Q: What does LDA give for monoclinic YK3F6 (remark: the highest polar mode's)?
A: The zone-centre transverse optical phonon frequency is 430 cm⁻¹.

Q: What does PBEsol give for CsCl-type TlI in Pm-3m?
A: The zone-centre transverse optical phonon frequency is 31.5 cm⁻¹.
In the lab, it shows a zone-centre TO phonon of 52 cm⁻¹ (CsCl type).

Task: estimate the revPBE result for rock-salt NaF in Fm-3m.
Answer: zone-centre transverse optical phonon frequency 199 cm⁻¹
Experiment gives it a zone-centre TO phonon of 245 cm⁻¹ (rock-salt, far-IR reflectance).

Task: estimate the r2SCAN result for chalcopyrite GaCuS2 (remark: the highest polar mode's).
Answer: zone-centre transverse optical phonon frequency 361 cm⁻¹

Task: estimate the r2SCAN result for geikielite (TiMgO3) in R-3 (remark: the highest polar mode's).
Answer: zone-centre transverse optical phonon frequency 713 cm⁻¹

Q: What does r²SCAN+D3 give for PbFCl-type BiOBr (remark: the highest polar mode's)?
A: The zone-centre transverse optical phonon frequency is 474 cm⁻¹.

Task: estimate the r²SCAN+D3 result for Nb3KO8 in Cmcm (remark: the highest polar mode's).
Answer: zone-centre transverse optical phonon frequency 999 cm⁻¹

Q: What does PBE give for cubic SnTe (remark: negative for an imaginary frequency, so the structure is unstable in this method)?
A: The zone-centre transverse optical phonon frequency is -29.0 cm⁻¹.
As measured, SnTe (Fm-3m) has a zone-centre TO phonon of 3.2 meV (rock salt, 4 K).